First-principles data

Q: What does SG4 give for monoclinic Ag<sub>2</sub>O<sub>4</sub>SiZn [Pc] (+1% [001] uniaxial strain)?
A: The elastic strain energy is 0.150 meV/atom and the stress along the uniaxial loading direction (positive for tension) is 0.430 GPa.

Q: What does PET-OMAD-S (machine-learned potential) give for tetragonal As<sub>4</sub>Ga<sub>2</sub>SiZn [I-42m] (biaxial ε<sub>∥</sub> = +1%, (100) plane)?
A: The elastic strain energy is 1.454 meV/atom and the average in-plane stress (tensile positive) is 1.040 GPa.

Q: What does GGA-PBEsol give for ZnGaAlS2O2 [C2] (-2% biaxial strain in the (001) plane)?
A: The elastic strain energy is 7.086 meV/atom and the average in-plane stress (tensile positive) is -3.564 GPa.

Q: What does N12 give for In2AlP2As [P3m1] (+1% biaxial strain in the (0001) plane)?
A: The elastic strain energy is 2.219 meV/atom and the average in-plane stress (tensile positive) is 1.504 GPa.

Q: What does MACE-MPA-0 (machine-learned potential) give for hexagonal BaGeZn [P6<sub>3</sub>/mmc] (biaxial ε<sub>∥</sub> = +1.6%, (0001) plane)?
A: The elastic strain energy is 3.944 meV/atom and the average in-plane stress (tensile positive) is 1.345 GPa.

Task: estimate the GGA-PBEsol result for RbLi2BiBr3Cl3 [P1] (-1% biaxial strain in the (100) plane).
Answer: elastic strain energy 0.487 meV/atom and average in-plane stress (tensile positive) -0.251 GPa

Task: estimate the WC result for BaMgPH [P63mc] (-3% biaxial strain in the (0001) plane).
Answer: elastic strain energy 14.15 meV/atom and average in-plane stress (tensile positive) -3.479 GPa

Task: estimate the rev-vdW-DF2 result for LiScNiSi [F-43m] (+1.2% biaxial strain in the (001) plane).
Answer: elastic strain energy 2.293 meV/atom and average in-plane stress (tensile positive) 2.379 GPa

Task: estimate the r2SCAN+rVV10 result for InGa6P7 [R3m] (+1% biaxial strain in the (0001) plane).
Answer: elastic strain energy 2.489 meV/atom and average in-plane stress (tensile positive) 1.883 GPa

Q: What does r²SCAN give for tetragonal In<sub>2</sub>N<sub>4</sub>ScY [P4mm] (biaxial ε<sub>∥</sub> = -2%, (001) plane)?
A: The elastic strain energy is 10.09 meV/atom and the average in-plane stress (tensile positive) is -6.410 GPa.

Task: estimate the HSE result for tetragonal AsTaY [I4/mmm] (biaxial ε<sub>∥</sub> = +2.25%, (001) plane).
Answer: elastic strain energy 16.77 meV/atom and average in-plane stress (tensile positive) 5.561 GPa

Task: estimate the r²SCAN result for MgZn4SeTe4 [Imm2] (+1.2% uniaxial strain along [001]).
Answer: elastic strain energy 0.526 meV/atom and stress along the uniaxial loading direction (positive for tension) 0.501 GPa

Q: What does PET-OMat-S (machine-learned potential) give for rhombohedral barium bismuthate (-1.6% [0001] uniaxial strain)?
A: The elastic strain energy is 1.592 meV/atom and the stress along the uniaxial loading direction (positive for tension) is -1.863 GPa.

Task: estimate the r²SCAN result for LaAuO2 [R-3m] (+1.5% biaxial strain in the (0001) plane).
Answer: elastic strain energy 4.242 meV/atom and average in-plane stress (tensile positive) 2.298 GPa

Task: estimate the r2SCAN+D3(BJ) result for triclinic Br<sub>3</sub>INb<sub>2</sub>O<sub>2</sub> [P1] (+3% [010] uniaxial strain).
Answer: elastic strain energy 6.448 meV/atom and stress along the uniaxial loading direction (positive for tension) 2.845 GPa

Q: What does PET-OMAD-S (machine-learned potential) give for trigonal GeSiSn [P-3m1] (biaxial ε<sub>∥</sub> = +1.5%, (0001) plane)?
A: The elastic strain energy is 4.248 meV/atom and the average in-plane stress (tensile positive) is 1.740 GPa.

Q: What does r²SCAN give for monoclinic Ba<sub>2</sub>LaNbO<sub>6</sub> [C2/m] (-2% [100] uniaxial strain)?
A: The elastic strain energy is 3.257 meV/atom and the stress along the uniaxial loading direction (positive for tension) is -3.264 GPa.

Q: What does LDA give for cubic silver tetracyanoborate (AgBC<sub>4</sub>N<sub>4</sub>) [P-43m] (+1.5% [111] uniaxial strain)?
A: The elastic strain energy is 0.172 meV/atom and the stress along the uniaxial loading direction (positive for tension) is 0.187 GPa.

Task: estimate the GGA-PBEsol result for tetragonal aluminum phosphide (AlP) [P4<sub>2</sub>/mnm] (biaxial ε<sub>∥</sub> = +1.5%, (100) plane).
Answer: elastic strain energy 3.324 meV/atom and average in-plane stress (tensile positive) 1.774 GPa

Task: estimate the HSE result for hcp Ru [P63/mmc] (-2% uniaxial strain along [1-100]) (remark: doubtful).
Answer: elastic strain energy 10.46 meV/atom

Q: What does CHGNet 0.3.0 (machine-learned potential) give for orthorhombic NbPt<sub>2</sub> [Immm] (+3% [010] uniaxial strain)?
A: The elastic strain energy is 0.632 meV/atom and the stress along the uniaxial loading direction (positive for tension) is 0.549 GPa.

Task: estimate the GGA-PBEsol result for Rb4AlGa3Si2Ge2 [Imm2] (+1.6% uniaxial strain along [001]).
Answer: elastic strain energy 2.121 meV/atom and stress along the uniaxial loading direction (positive for tension) 1.444 GPa

Task: estimate the r2SCAN+SOC result for monoclinic Ga<sub>2</sub>S<sub>2</sub>Te [Cc] (+3% [100] uniaxial strain).
Answer: elastic strain energy 3.368 meV/atom and stress along the uniaxial loading direction (positive for tension) 1.321 GPa

Task: estimate the SevenNet-l3i5 (machine-learned potential) result for rutile-type ruthenium dioxide (biaxial ε<sub>∥</sub> = +3%, (110) plane).
Answer: elastic strain energy 33.01 meV/atom and average in-plane stress (tensile positive) 15.76 GPa

Task: estimate the GFN1-xTB (tight binding) result for rhombohedral As<sub>4</sub>Ga<sub>3</sub>In<sub>2</sub>Sb [R3m] (biaxial ε<sub>∥</sub> = -1%, (0001) plane).
Answer: elastic strain energy 1.553 meV/atom and average in-plane stress (tensile positive) -0.980 GPa

Task: estimate the r2SCAN+SOC result for monoclinic Al<sub>2</sub>As<sub>4</sub>In<sub>4</sub>NSb [Pm] (uniaxial [100] strain of +1.5%, laterally clamped).
Answer: elastic strain energy 1.920 meV/atom and stress along the uniaxial loading direction (positive for tension) 1.625 GPa

Task: estimate the GGA-PBEsol result for orthorhombic Al<sub>3</sub>GaN<sub>5</sub>Y [Imm2] (biaxial ε<sub>∥</sub> = +0.5%, (100) plane).
Answer: elastic strain energy 0.680 meV/atom and average in-plane stress (tensile positive) 1.819 GPa

Q: What does rev-vdW-DF2 give for SiP [P-3m1] (+2% biaxial strain in the (0001) plane, other dimensions held)?
A: The elastic strain energy is 9.923 meV/atom and the average in-plane stress (tensile positive) is 3.734 GPa.

Task: estimate the GGA-PBEsol result for InGaZnO4 [R3m] (-1% biaxial strain in the (10-10) plane).
Answer: elastic strain energy 2.080 meV/atom and average in-plane stress (tensile positive) -2.405 GPa

Q: What does MACE-MPA-0+D3(BJ) (machine-learned potential) give for monoclinic Al<sub>2</sub>N<sub>4</sub>ScY [C2/m] (biaxial ε<sub>∥</sub> = +1.2%, (010) plane)?
A: The elastic strain energy is 4.166 meV/atom and the average in-plane stress (tensile positive) is 5.150 GPa.

Task: estimate the rVV10 result for orthorhombic AuC<sub>2</sub>N<sub>3</sub> [Cmcm] (biaxial ε<sub>∥</sub> = +2.4%, (001) plane).
Answer: elastic strain energy 1.731 meV/atom and average in-plane stress (tensile positive) 0.751 GPa

Task: estimate the r²SCAN result for hexagonal barium disilicide (BaSi<sub>2</sub>) [P6/mmm] (biaxial ε<sub>∥</sub> = -3%, (11-20) plane) (remark: doubtful).
Answer: elastic strain energy 13.46 meV/atom